Calculated properties

At the HSE06 level, Pt(Ni) in orthorhombic YRh2NiSi2 in Imma, orthorhombic (1/6 substitution) shows a density of states within about 0.4 eV of the Fermi energy of 0.261 states/eV per atom.

According to SOGGA, hexagonal LuAgSn(10-10) surface in P63mc, hexagonal (film thickness 8.0 Å) (remark: doubtful: it includes the strain energy of another functional's geometry) has a specific surface energy of 1.48 J m-2.

According to rev-vdW-DF2, trigonal Mg3IrCu2(10-10) surface in P-3m1, trigonal (film thickness 3.8 Å) (remark: doubtful) has a density of states within about 0.2 eV of the Fermi energy of 0.307 states/eV per atom.

At the SCAN+rVV10 level, a neutral Pt-on-Ni antisite in CoPtNi2Al4 in I4/mmm (32-atom cell) shows a density of states within about 0.4 eV of the Fermi energy of 0.315 states/eV per atom, a spin polarization around the Fermi energy of -1.10 %, a net spin magnetic moment per cell of 6.37 Bohr magnetons and a maximum local spin moment of 1.401 Bohr magnetons.

At the r2SCAN level, tetragonal Ba4Zn4N in I4/mmm, tetragonal shows a density of states within about 0.4 eV of the Fermi energy of 0.692 states/eV per atom.

At the AM05 level, neutral V(Ag) (next to 8 Ag and 6 Ti) in tetragonal Ti3Ag4 in I4/mmm, tetragonal (35-atom supercell) shows a density of states within about 0.4 eV of the Fermi energy of 0.742 states/eV per atom, a spin polarization around the Fermi energy of 6.55 %, a net spin magnetic moment per cell of 3.125 Bohr magnetons and a maximum local spin moment of 0.610 Bohr magnetons.

According to SG4, rhombohedral ordered Hf0.5Zr1.5Se3 in R3, rhombohedral has a computed electronic band gap of 0.00 eV.

At the PET-OMat-S (machine-learned potential) level, monoclinic Ti3MnO8 in Cm, monoclinic shows a K0 of 169 GPa.

According to r2SCAN, monoclinic Sc3Te4 in C2/m, monoclinic has a density of states within about 0.2 eV of the Fermi energy of 0.498 states/eV per atom.

At the r2SCAN level, the (001) surface of Y2SiS in I41/amd (11.3 Å film) shows a vacuum work function of 3.82 eV.

According to LDA, an ultrathin sheet of InGa5Te3Se3 (remark: doubtful) has a VBM depth below vacuum of 5.32 eV.

At the MS-PBEl level, an ultrathin sheet of tetragonal V3Te2 in I4/mmm, tetragonal (layer count 2) shows a density of states within about 0.2 eV of the Fermi energy of 0.707 states/eV per atom.

According to HSE06, neutral V(Ge) (site 2 of 7) in monoclinic SnGe7Si4 in Pm, monoclinic (24-atom supercell) has a computed energy of the lowest unoccupied state relative to the highest occupied state of 0.000 eV.

According to r2SCAN, orthorhombic HfPdSi2(010) surface in Pmc21, orthorhombic (film thickness 7.0 Å) has a density of states within about 0.2 eV of the Fermi energy of 0.655 states/eV per atom.

According to r²SCAN+D3(BJ), a neutral H interstitial in Ga6Al2Se5S3 in P3m1 (48-atom cell, from the pure elements) has a defect formation enthalpy ΔHf of 1.59 eV.

At the optB88-vdW level, trigonal RuCu2Al6(11-20) surface in P-3m1, trigonal (film thickness 8.1 Å) shows a computed electronic band gap of 0.00 eV.

At the optB86b-vdW level, rhombohedral PdTe in R-3m, rhombohedral shows a density of states within about 0.4 eV of the Fermi energy of 0.514 states/eV per atom.

According to r2SCAN, Mn(Fe) in tetragonal FePt2Zn in P4/mmm, tetragonal (1/8 substitution) has a length of lattice vector a of 2.805 Å, a c lattice constant of 7.167 Å, a mean dopant–neighbour distance over the 12 closest atoms of 2.740 Å and a change in cell volume per atom of 0.466 %.

At the r2SCAN level, Br(Te) in cubic ordered Mg0.75Hg0.25Te in P-43m, cubic (1/16 substitution) shows a ΔE_sub of 0.10 eV.

At the LDA level, neutral V(Ga) (site 1 of 2) in trigonal Ga2AlBP4 in P3m1, trigonal (32-atom supercell) shows a maximum local spin moment of 0.655 Bohr magnetons.

According to HSE06, neutral Bi(Pt) (next to 4 Bi and 8 Pt) in tetragonal MgPt6Bi in P4/mmm, tetragonal (32-atom supercell, elemental reference states) (remark: doubtful: it includes the strain energy of another functional's geometry) has a defect formation enthalpy ΔHf of 2.82 eV.

According to HSEsol+SOC, neutral V(Al) (site 7 of 8) in orthorhombic TiW2MoAl12 in Pmm2, orthorhombic (32-atom supercell) has a density of states within about 0.4 eV of the Fermi energy of 0.173 states/eV per atom.

At the HSE06 level, tetragonal SrHN(110) surface in I4mm, tetragonal (film thickness 7.9 Å) shows a CBM depth below vacuum of 1.07 eV.

According to HISS, tetragonal Co5Si in P4/mmm, tetragonal (remark: doubtful: the cells may be in different spin or electronic states, so their differences needn't come from the stated change) has a net magnetization of 1.28 μB/atom.